First-principles data

Si: the Si(001) surface with 1 Cl and 2 Ge added, structure 82f980 by PBEsol → energy relative to the initial configuration -1.26 eV